Simulation summary

ordered Cd$_{0.5}$Zn$_{0.5}$S$_{0.5}$Se$_{0.5}$ (010) (Pmc2$_{1}$), 21.1 Å film | PET-MAD-S 1.6+D3(BJ) (machine-learned potential) | surface energy 0.56 J/m2